Calculated properties

Within MACE-MPA-0 (machine-learned potential), NbPt2 (Immm) is found to have a formation enthalpy of -0.7 eV per atom.